Calculated properties

compound	space group	method	result
Co6Y12Ge	Im-3, No. 204	r²SCAN	plasma frequency 1.00 eV; rms Fermi velocity 1.38 ×10⁵ m/s; resistivity times mean free path 77.2 ×10⁻¹⁶ Ω m²; spin polarisation of current 38 %
Al12CoFe	Amm2, No. 38	r²SCAN	plasma frequency 3.48 eV; rms Fermi velocity 4.51 ×10⁵ m/s; resistivity times mean free path 19.8 ×10⁻¹⁶ Ω m²; lowest plasma frequency 2.92 eV; highest plasma frequency 3.78 eV; resistivity times mean free path along best axis 15.7 ×10⁻¹⁶ Ω m²
GaBaF6	R-3m, No. 166	r²SCAN	plasma frequency 0.84 eV; rms Fermi velocity 0.85 ×10⁵ m/s; resistivity times mean free path 75.3 ×10⁻¹⁶ Ω m²; lowest plasma frequency 0.34 eV; highest plasma frequency 1.00 eV; resistivity times mean free path along best axis 54.5 ×10⁻¹⁶ Ω m²
InTi5Sb2	I4/mcm, No. 140	r²SCAN	plasma frequency 2.02 eV; rms Fermi velocity 2.15 ×10⁵ m/s; resistivity times mean free path 28.8 ×10⁻¹⁶ Ω m²; lowest plasma frequency 1.22 eV; highest plasma frequency 3.05 eV; resistivity times mean free path along best axis 13.9 ×10⁻¹⁶ Ω m²
Al2PdIrFe2Ti2	P-4m2, No. 115	r²SCAN	plasma frequency 2.74 eV; rms Fermi velocity 3.39 ×10⁵ m/s; resistivity times mean free path 24.0 ×10⁻¹⁶ Ω m²; lowest plasma frequency 2.69 eV; highest plasma frequency 2.76 eV; resistivity times mean free path along best axis 23.7 ×10⁻¹⁶ Ω m²
NiNb4C2S4	P2/m	r²SCAN	plasma frequency 2.88 eV; rms Fermi velocity 4.05 ×10⁵ m/s; resistivity times mean free path 26.2 ×10⁻¹⁶ Ω m²; lowest plasma frequency 1.18 eV; highest plasma frequency 3.80 eV; resistivity times mean free path along best axis 16.2 ×10⁻¹⁶ Ω m²
Zr3Ni4Ge2	P-62m	r²SCAN	plasma frequency 2.53 eV; rms Fermi velocity 2.22 ×10⁵ m/s; resistivity times mean free path 18.9 ×10⁻¹⁶ Ω m²; lowest plasma frequency 1.60 eV; highest plasma frequency 3.74 eV; resistivity times mean free path along best axis 8.95 ×10⁻¹⁶ Ω m²
Ru5NbSc2Si2	P4/mbm, No. 127	r²SCAN	plasma frequency 2.65 eV; rms Fermi velocity 3.30 ×10⁵ m/s; resistivity times mean free path 24.9 ×10⁻¹⁶ Ω m²; lowest plasma frequency 2.04 eV; highest plasma frequency 3.57 eV; resistivity times mean free path along best axis 14.3 ×10⁻¹⁶ Ω m²
Rh5MnV4	P4/mmm, No. 123	r²SCAN	plasma frequency 4.49 eV; rms Fermi velocity 3.61 ×10⁵ m/s; resistivity times mean free path 9.59 ×10⁻¹⁶ Ω m²; lowest plasma frequency 3.67 eV; highest plasma frequency 4.85 eV; resistivity times mean free path along best axis 8.47 ×10⁻¹⁶ Ω m²
SnTe3	Cmcm, No. 63	r²SCAN+rVV10	plasma frequency 5.52 eV; rms Fermi velocity 7.78 ×10⁵ m/s; resistivity times mean free path 15.4 ×10⁻¹⁶ Ω m²; lowest plasma frequency 2.16 eV; highest plasma frequency 6.59 eV; resistivity times mean free path along best axis 11.5 ×10⁻¹⁶ Ω m²
HfNiCu	Cmcm	r²SCAN	plasma frequency 4.83 eV; rms Fermi velocity 5.29 ×10⁵ m/s; resistivity times mean free path 11.9 ×10⁻¹⁶ Ω m²; lowest plasma frequency 4.17 eV; highest plasma frequency 5.54 eV; resistivity times mean free path along best axis 9.78 ×10⁻¹⁶ Ω m²
ScHfRuRh	F-43m	r²SCAN	plasma frequency 3.61 eV; rms Fermi velocity 5.60 ×10⁵ m/s; resistivity times mean free path 22.8 ×10⁻¹⁶ Ω m²